First-principles data

Formula & Case & Theory & Remark & Energy change from the bare film (per pair of charges put on the faces, taking up HF and giving off H2O, negative if favorable) [eV] \\
\hline
substrate-free ZrO$_2$ film with a thickness of 12 cation layers, cut parallel to the (101) plane of the polar Pca21 crystal & polar direction c, 37 Å² surface cell with 1 F⁻ attached to the positive face and 1 O exchanged for F on the negative face & one-shot HSE06 on r2SCAN+rVV10 orbitals and geometries & not checked against measurements; rough, as the bare film leaves this phase & -3.711 \\